Calculated properties

compound & symmetry & system & theory & remark & result \\
\hline
single Mn adatom on suspended graphene with a Stone–Wales (55-77) defect & - & as-landed position, N$_{sheet}$ = 72 with PBC & r2SCAN+rVV10 & - & work function (on the atom's side) 4.35 eV \\
gas-phase reaction Al(hfac)I2 → Al(hfac)I + I & - & hfac: hexafluoroacetylacetonate & a collision-limit estimate on PBE0-D3(BJ) with Lindemann falloff & not checked against measurements & log10 of an upper bound on the rate constant in s⁻¹ (300 °C, in 100 Pa of N2) -8.5 \\
interstitial H near the interface of monoclinic HfO2(001) on amorphous SiO2 & - & 3.2 Å into the amorphous SiO2 from interface 2, bonded to 1 O at charge +1, bonded to 1 Si at charge -1 & DFT (r2SCAN) & one site in one model; its depth differs with its charge; the same calculation in HSE06 missed its lab check & effective correlation energy U (charge 0) -2.55 eV \\
clean molybdenum (110) versus OH-terminated amorphous Ta$_2$O$_5$ (4.7 OH/nm²) & - & initial uptake of MoO2Cl2 after the inhibitor ethanol (100 Pa; a layer with a one-molecule gap in each cell wherever it stays), precursor partial pressure 10 Pa & transition-state theory on optB88-vdW//r2SCAN+rVV10 (no better than guessing on published processes) & r2SCAN+rVV10 missed its lab check on sticking probabilities; first steps on ideal surfaces, not a film's selectivity; one patch of a glass that a learned potential made; the slab has a lower form; this approach missed its lab check on selectivity; uptake on Mo(110) is rough; uptake on Ta2O5 is rough & log10 of the uptake rate on Mo(110) over that on Ta2O5 (250 °C) 0.8 \\
non-crystalline Al$_2$O$_3$ on top of a single MoS$_2$ monolayer & - & O atom (bonded to 3 Al at 1.82 to 1.88 Å; 6.5 Å into the amorphous Al2O3 from the interface) in a stack & PBEsol ΔSCF on HSE06+D3(BJ) geometries & atoms' shifts narrowly missed their lab check; one small model of the interface & core-level O 1s binding-energy shift (relative to the mean line inside the amorphous Al2O3) -0.56 eV; initial-state part of the O 1s shift (relative to the mean line inside the amorphous Al2O3) -0.42 eV; final-state (screening) part of the O 1s shift (relative to the mean line inside the amorphous Al2O3) -0.14 eV \\
ferroelectric o-phase (Pca21) Hf$_{0.5}$Zr$_{0.5}$O$_2$ (001) layer between two grounded W (110) contacts & - & 8 cation planes thick, ordered alloy, bcc W strained to fit the film, abrupt single-domain model, polarization counted from cubic fluorite, with Al in place of all the outermost cations and 1/2 O removed for each outermost cation at its top interface, polarized toward the top interface, at the interface that the polarization points away from & r2SCAN+rVV10 & not checked against measurements & distance from the film's outermost cations to the electrode's first plane 2.79 Å; buckling of the electrode's first plane 0.22 Å; Bader charge of the nearer half of the electrode 3.24 e/nm²; mean Bader charge of the film's outermost O -1.26 e; greatest height of the film's O beyond its outermost cations 1.48 Å \\
blue gold (In$_2$Au) & - & - & DFT (r2SCAN) & not checked against measurements & electron-phonon coupling constant λ 0.409; transport electron-phonon coupling constant λ_tr 0.377; logarithmic average phonon energy ω_log 8.11 meV \\
non-crystalline In–Ga–Zn oxide with [In]:[Ga]:[Zn] = 1:4:1 & - & O vacancy (charge +1; the missing O was bonded to 1 In and 2 Ga; nearest metals In at 1.6 Å, Ga at 2.6 Å, Ga at 3.1 Å, Zn at 3.3 Å and Ga at 3.4 Å) & LAK on r2SCAN geometries & not checked against measurements; a learned potential made the glass; this form is never the stable one in HSE06 & standard deviation of the whole ESR pattern from In, Ga and H hyperfine splittings 714.0 mT; standard deviation of the whole ESR pattern from In, Ga and H hyperfine splittings (without the nucleus that adds most) 13.0 mT; participation ratio of the spin (as a share of a cell of about 170 atoms) 0.023 \\
ferroelectric o-phase (Pca21) Hf$_{0.5}$Zr$_{0.5}$O$_2$ (001) layer between two grounded Rh (110) contacts & - & 8 cation planes thick, ordered alloy, fcc Rh strained to fit the film, abrupt single-domain model, polarization counted from cubic fluorite, polarized from bottom to top, with one O moved from the film's outermost layer into the electrode at the bottom interface, one per 79 Å², neutral cell & r2SCAN+rVV10 & not checked against measurements; the moved atom left the layer that it was put in & distance from the moved O to the nearest Hf (after relaxation) 2.97 Å \\
AlHf & Cmcm & Hf self-interstitial & DFT (r2SCAN) & not checked against measurements; its lowest form is Hf on Al's site plus Al interstitial & migration volume (along a) 3.2 Å³; Vineyard attempt frequency (along a) 44 THz; magnitude of the saddle's imaginary frequency (along a) 2.2 THz \\
acetic acid-induced In–O scission in In(OH)$_2$(H$_2$O)-OIn(OH)$_2$(H$_2$O) (a cluster mimicking In$_2$O$_3$) in aqueous medium & - & 3 additional explicit water molecules, 1 M etchant, pathway in which the metal first binds the incoming group & B3LYP-D4/C-PCM & this method missed its lab check; the metal has fewer neighbors than in many solids, so may react far more easily than its film; the metal may hold too few waters; ωB97M-V's barriers on metals are below measured ones; forms with a further bridge, which can be much lower, were left out & Gibbs energy rise at 25 °C (between the two points that set ωB97M-V's barrier) 37.9 kJ/mol \\
InP & F$\bar{4}$3m & interstitial sodium at a coherent (111) twin boundary, rotation twin, charge state +1, relative to its most stable bulk site on the lower-energy side of the polar boundary & PBEsol on rescaled r2SCAN geometries (VASP) & not checked against measurements; uncertain by about 0.005 eV from the potential step across the fault & site energy (0.0 Å from the fault's middle, beside 3 P and 3 In) -0.288 eV \\
Ir & Fm-3m & Al migration by the vacancy mechanism, on Ir's site, paired with a vacancy of Ir & DFT (r2SCAN) & this method missed its lab check on differences between solutes & activation energy of diffusion with equilibrium vacancies 4.10 eV; activation energy of diffusion at a fixed vacancy concentration 2.44 eV \\
reaction Ni(acac)2(g) + 2 SiH3N(CH3)2(g) → NiSi2(s) + 2 CH3NCH2(g) + 3 C2H2(g) + 4 CO(g) + 8 H2(g) & - & acac: acetylacetonate & optB88-vdW//rev-vdW-DF2 & this method missed its lab check, putting depositions too far uphill & electronic reaction energy 14.86 eV; reaction free energy with each gas at 1 bar (200 °C) 3.65 eV; reaction free energy with each gas at 1 bar (300 °C) 1.71 eV; reaction free energy with each gas at 1 bar (400 °C) -0.25 eV \\
amorphous oxide of In and Zn in the atomic ratio 1:3 & - & O atom (bonded to 2 In and 2 Zn; 3.01 Å from the defect) at an O vacancy holding one H (charge +1; as H on metal; the missing O was bonded to 2 In and 2 Zn; nearest metals Zn at 1.8 Å, In at 2.2 Å, In at 2.4 Å, Zn at 2.6 Å and Zn at 3.0 Å) & DFT (r2SCAN) & not checked against measurements; a learned potential made the glass; without the cell's charged background, about 0.2 eV higher per unit of positive charge; with the core hole its sign may differ & initial-state O 1s binding-energy shift (relative to its element's mean in the defect-free film) 0.10 eV; initial-state O 1s binding-energy shift (relative to the same atom without the defect) -0.04 eV \\
reaction Ru(EtCp)* + O* → Ru* + cyclo[C(CH2CH3)(O)CHCHCHCH]* on Ru(0001) & - & - & harmonic transition-state theory on RPBE//rev-vdW-DF2 & only an estimate, as no saddle converged & log10 of the forward rate constant in s⁻¹ (200 °C, per site at unit coverages) -16.0; log10 of the forward rate constant in s⁻¹ (300 °C, per site at unit coverages) -11.1; log10 of the forward rate constant in s⁻¹ (400 °C, per site at unit coverages) -7.7; log10 of the backward rate constant in s⁻¹ (300 °C, per site at unit coverages) 7.6 \\
(0001)-oriented WZ AlN between two shorted SrIrO$_3$(001) electrodes terminated by IrO$_2$ planes & - & 8 cation planes thick, cubic perovskite SrIrO3 strained to fit the film, single domain & r2SCAN+rVV10 & the same calculation in HSE06 missed its lab check; an electrode reconstructed; an interface reacted & electron barrier (interface that the polarization points away from) 3.43 eV; electron barrier (interface that the polarization points toward) 2.94 eV; hole barrier (interface that the polarization points away from) 1.49 eV; hole barrier (interface that the polarization points toward) 1.98 eV \\
Cl on O's site in amorphous InGaZnO4 (cooled at 3 K/ps) & - & at an O site originally bonded to Zn at 1.98 Å, In at 2.15 Å, In at 2.17 Å, In at 2.19 Å, Fermi level at the conduction band minimum, against ½Cl2 and ½O2 & DD-PBE0 & a learned potential made the glass; not checked against measurements; one site in one model & formation energy (charge +1) 2.44 eV \\
gaseous PtOF & - & name: fluorooxoplatinum & ωB97X-D3(BJ) & a ground state's spin is unsure & Hirshfeld charge on the Pt atom 0.59 e; Hirshfeld charge on the O atom -0.24 e; Hirshfeld charge on the F atom -0.34 e; Hirshfeld spin population on the Pt atom 1.79; Hirshfeld spin population on the O atom 1.08; Hirshfeld spin population on the F atom 0.13 \\
zinc-blende Ge$_{0.5}$Si$_{0.5}$ & - & Ag incorporated on the Si sublattice & DFT (r2SCAN) & the spin is unsure & unpaired electrons (charge +1) 0.0; unpaired electrons (charge 0) 1; unpaired electrons (charge -1) 0.0; unpaired electrons (charge -2) 1; local moment on the Ag atom (charge 0, in its PAW sphere) 0.11 μB; local moment on the Ag atom (charge -2, in its PAW sphere) 0.12 μB \\
formation of the IF⁺/F⁻ ion pair in electron collisions with free IF$_2$ molecules & - & - & r2SCAN-D4//ωB97X-D3(BJ) & not checked against measurements & thermochemical threshold energy at 0 K 9.44 eV \\
intermediate INT1 of aqueous-phase Si–N bond scission by HF$_2$⁻ in the Si3N4 model cluster Si(NH$_2$)$_2$(OH)-NH$_2$ & - & 3 further explicit waters, etchant at 1 mol/L, associative path; at this point: adduct & B3LYP-D4/C-PCM & - & Si-N distance (bond to the leaving group) 1.748 Å; Si-F distance (new bond) 1.724 Å; angle between the new bond and the bond to the leaving group 92 degrees \\
Ni(CO)$_2$ surface species on NiSi(010) with Ni and Si in the outermost layer (axis lengths b < a < c) & - & - & optB88-vdW//rev-vdW-DF2 & the same calculation in rev-vdW-DF2 missed its lab check & formation energy (against Ni(s), CH4(g), H2O(g) and H2(g)) 2.28 eV \\
Ti in place of one Ru atom 4.2 Å below the Al/Ru-terminated RuAl(110) surface & - & - & BEEF-vdW on rescaled rev-vdW-DF2 geometries & the same calculation in rev-vdW-DF2 missed its lab check on pure metals & substitution energy (Ti taken from solid Ti, Ru returned to solid Ru) -0.01 eV \\